{"formula": "ordinary Si-O bond near the interface of HfO₂ with Si(001)", "case": "0.4 Å into the Si from interface 1, the upper (001) face of Si against HfO2, total charge 0, reaction: Si-O + H2 → Si-H + H-O", "xc": "r²SCAN", "remark": "one path at one site in one model; only H's modes are counted; not checked against measurements", "change in forward barrier height due to zero-point energy, for hydrogen [eV]": 0.027, "ΔE_ZPE‡ (forward, D) [eV]": 0.019, "ZPE correction to the reverse activation energy (H) [eV]": -0.098, "ZPE correction to the reverse activation energy (D) [eV]": -0.069, "ZPE correction to ΔE_rxn with ordinary hydrogen (protium) [eV]": 0.124, "ΔE_ZPE (reaction, D) [eV]": 0.088}
{"formula": "regular O atom near the interface of SiO2 on Si0.5Ge0.5(001) strained to Si", "case": "0.5 Å into the amorphous SiO2 from interface 1, total charge +1, reaction: H in a bond of the channel → H on the interface's O", "xc": "r²SCAN", "remark": "one path at one site in one model; the reactants have a lower arrangement; only H's modes are counted; not checked against measurements", "change in forward barrier height due to zero-point energy, for hydrogen [eV]": -0.073, "ΔE_ZPE‡ (forward, D) [eV]": -0.052, "ZPE correction to the reverse activation energy (H) [eV]": -0.179, "ZPE correction to the reverse activation energy (D) [eV]": -0.127, "ZPE correction to ΔE_rxn with ordinary hydrogen (protium) [eV]": 0.106, "ΔE_ZPE (reaction, D) [eV]": 0.075}
{"formula": "normal Si-Si bond in the near-interface region of SiO₂ on (001)-oriented Si (model 3)", "case": "1.6 Å into the Si from interface 1, total charge 0, reaction: Si-Si + HCl → Si-Cl + H-Si", "xc": "r²SCAN", "remark": "one path at one site in one model; more than one step, with one saddle converged; only H's modes are counted; not checked against measurements", "change in forward barrier height due to zero-point energy, for hydrogen [eV]": -0.087, "ΔE_ZPE‡ (forward, D) [eV]": -0.061, "ZPE correction to the reverse activation energy (H) [eV]": -0.092, "ZPE correction to the reverse activation energy (D) [eV]": -0.065, "ZPE correction to ΔE_rxn with ordinary hydrogen (protium) [eV]": 0.005, "ΔE_ZPE (reaction, D) [eV]": 0.004}